DFT results

Q: What does r2SCAN give for SrRhIrAs2 [No. 119]?
A: The principal EFG component V_zz at the Ir site is 2.67 ×10²¹ V/m², the asymmetry parameter of the electric field gradient at Ir is 0.00, the Ir quadrupolar coupling magnitude is 52.7 MHz and the highest nuclear quadrupole resonance frequency of iridium is 26.4 MHz.

Q: What does r2SCAN give for Ba5AuO [No. 15]?
A: The principal EFG component V_zz at the Au site is 14.7 ×10²¹ V/m², the asymmetry parameter of the electric field gradient at Au is 0.89, the Au quadrupolar coupling magnitude is 194 MHz, the highest nuclear quadrupole resonance frequency of gold is 109 MHz, the principal EFG component V_zz at the O site is 0.31 ×10²¹ V/m² and the asymmetry parameter of the electric field gradient at O is 0.60.

Q: What does r2SCAN+rVV10 give for AuAsO2 [No. 5]?
A: The principal EFG component V_zz at the Au site is -41.3 ×10²¹ V/m², the asymmetry parameter of the electric field gradient at Au is 0.23, the Au quadrupolar coupling magnitude is 546 MHz and the highest nuclear quadrupole resonance frequency of gold is 276 MHz.

Q: What does r2SCAN give for Fe3IrP8 [No. 10]?
A: The principal EFG component V_zz at the Ir site is 38.3 ×10²¹ V/m², the asymmetry parameter of the electric field gradient at Ir is 0.84, the Ir quadrupolar coupling magnitude is 755 MHz and the highest nuclear quadrupole resonance frequency of iridium is 419 MHz.

Task: estimate the r2SCAN result for Ca13Pt2 [No. 2].
Answer: principal EFG component V_zz at the Pt site 1.66 ×10²¹ V/m² and asymmetry parameter of the electric field gradient at Pt 0.53

Q: What does r2SCAN give for Sr4Pt3Au [No. 25]?
A: The principal EFG component V_zz at the Au site is 20.7 ×10²¹ V/m², the asymmetry parameter of the electric field gradient at Au is 0.39, the Au quadrupolar coupling magnitude is 274 MHz and the highest nuclear quadrupole resonance frequency of gold is 141 MHz.

Q: What does r2SCAN give for La3IrPd [C2/m]?
A: The principal EFG component V_zz at the Ir site is -11.3 ×10²¹ V/m², the asymmetry parameter of the electric field gradient at Ir is 0.74, the Ir quadrupolar coupling magnitude is 223 MHz and the highest nuclear quadrupole resonance frequency of iridium is 121 MHz.

Task: estimate the r2SCAN result for Hf2Rh5Au [No. 55].
Answer: principal EFG component V_zz at the Au site -7.94 ×10²¹ V/m², asymmetry parameter of the electric field gradient at Au 0.03, Au quadrupolar coupling magnitude 105 MHz and highest nuclear quadrupole resonance frequency of gold 52.5 MHz